First-principles data

OAc⁻ formation via Li atom loss upon electron attachment to gas-phase Li(OAc) was studied in B2GP-PLYP-D3(BJ)//ωB97X-D3(BJ) (remark: not checked against measurements), where its reaction threshold energy from thermochemistry at 0 K equals 1.96 eV.
Within CCSD(T)//ωB97X-D3(BJ), the gas-phase dissociative electron attachment e⁻ + InMe(tBu) → In(tBu)⁻ + CH3 (remark: not checked against measurements) is found to have a reaction threshold energy from thermochemistry at 0 K of 0.81 eV.
dissociative electron capture by gaseous TiOI2 to give TiI2⁻ and atomic oxygen was studied in CCSD(T)//ωB97X-D3(BJ) (remark: not checked against measurements; some of this molecule's thresholds have a large triples correction; a ground state's spin is unsure), where its reaction threshold energy from thermochemistry at 0 K equals 5.26 eV.
the gas-phase reaction e + GaH(OH) → Ga(OH) + H⁺ + 2e was studied in CCSD(T)//ωB97X-D3(BJ) (remark: not checked against measurements), where its reaction threshold energy from thermochemistry at 0 K equals 14.61 eV.
Within r2SCAN-D4//ωB97X-D3(BJ), the gas-phase dissociative ionization e⁻ + Ni(CO)3(PMe3) → Ni(CO)2(PMe3)⁺ + CO + 2 e⁻ (remark: not checked against measurements; the double hybrid and the other functionals disagree) is found to have a reaction threshold energy from thermochemistry at 0 K of 8.80 eV.
the gas-phase ion-pair formation e⁻ + RuCl(CO) → Ru(CO)⁺ + Cl⁻ + e⁻ was studied in ωB97M-V//ωB97X-D3(BJ) (remark: not checked against measurements; a ground state's spin is unsure), where its reaction threshold energy from thermochemistry at 0 K equals 7.38 eV.
the gas-phase dissociative electron attachment e⁻ + InMe3(NHMe2) → InMe3⁻ + HNMe2 was studied in r2SCAN-D4//ωB97X-D3(BJ) (remark: not checked against measurements), where its reaction threshold energy from thermochemistry at 0 K equals 0.46 eV.
Within r2SCAN-D4//ωB97X-D3(BJ), the gas-phase DI process e⁻ + HfCl2(OH) → 2e⁻ + HfCl2⁺ + OH (remark: not checked against measurements) is found to have a reaction threshold energy from thermochemistry at 0 K of 13.16 eV.